First-principles data

Within PET-OMAD-S (machine-learned potential), Tl<sub>3</sub>InTe<sub>2</sub> (Cm) is found to have a shear modulus (Hill average) of 9.07 GPa, a Young's modulus (Hill average) of 23.90 GPa, a highest zone-centre vibration of the computed cell of 116.1 cm⁻¹, an energy of mixing from In2Te and Tl2Te in the P63/mmc structure of 0.550 meV/atom, a Poisson's ratio (Hill average) of 0.318 and a longitudinal speed of sound in a polycrystal of 2.031 km/s.
Neutral Pt on the Pd site (Pt<sub>Pd</sub>) in Sc<sub>4</sub>RhPt<sub>2</sub>Pd (R-3m) (periodic cell with 32 atoms) was studied in r2SCAN meta-GGA, where its density of states within about 0.4 eV of the Fermi level equals 0.559 states/eV per atom.